Computed values

crystal	symmetry	case	theory	remark	result
(110)-oriented CaZn surface	Pm-3m	thickness t = 15.3 Å	rev-vdW-DF2	-	density of states within about 0.2 eV of the Fermi energy 0.802 states/eV per atom
(110)-oriented Zr2MnRh surface	P4/mmm	thickness t = 11.3 Å	HSE06 hybrid DFT	doubtful: the run may have ended in a false, metastable or unconverged electronic or spin state	density of states within about 0.2 eV of the Fermi energy 0.352 states/eV per atom; degree of spin polarisation around E_F -20.77 %; maximum spin magnetic moment on a single atom 3.942 μ_B
(11-20)-oriented InSnSb surface	P3m1	thickness t = 4.3 Å	DFT (PBEsol)	-	density of states within about 0.2 eV of the Fermi energy 0.515 states/eV per atom
V3Ag2	I4/mmm	(110) surface, 4.2 Å film	BEEF-vdW	-	density of states within about 0.2 eV of the Fermi energy 1.091 states/eV per atom
(100)-oriented MgZr2Sn surface	I4/mmm	thickness t = 4.3 Å	r²SCAN+D3(BJ)-ATM+SOC	-	density of states within about 0.2 eV of the Fermi energy 1.570 states/eV per atom
Cu2P	-	(111) film, approximately 12 Å thick, with Au on the outermost Cu sites	DFT (PBEsol)	-	density of states within about 0.2 eV of the Fermi energy 0.445 states/eV per atom
(100)-oriented Fe2ZnAl surface	I-4m2	thickness t = 3.6 Å	PBEsol+SOC	-	density of states within about 0.2 eV of the Fermi energy 0.825 states/eV per atom; maximum spin magnetic moment on a single atom 2.199 μ_B; maximum magnitude of the site-projected orbital moment 0.060 μ_B
(101)-oriented Y3CuZn2 surface	P4/mmm	thickness t = 9.9 Å	SG4	-	density of states within about 0.2 eV of the Fermi energy 1.007 states/eV per atom